DFT results

Fe2SeTe (P-6m2), (11-20) surface, slab thickness = 8.0 Å by SevenNet-l3i5 (machine-learned potential) → surface energy 0.69 J/m²
Sn3SiS4Se4 (P1) by PBEsol (remark: doubtful) → hole mass (harmonic mean over directions) 0.679 m_e
defect chalcopyrite ZnIn2Te4, neutral vacant In site (site 1 of 2), supercell of 35 atoms by r2SCAN0 (remark: doubtful: differences from other cells or methods may come from unequal k-meshes, smearings or other settings) → theoretical widest gap near the Fermi level 1.167 eV, theoretical gap between filled and empty levels 1.167 eV, net spin moment of the cell 3 μB, largest spin moment on one atom 0.340 μB [experiment: undoped ZnIn2Te4 (I-4): band gap 1.4 eV (indirect, photoconductivity)]
SnSi4 (Cm), neutral vacant Sn site (site 1 of 2), 30-atom host supercell, Si-rich regime by SevenNet-l3i5 (machine-learned potential) → formation energy 2.19 eV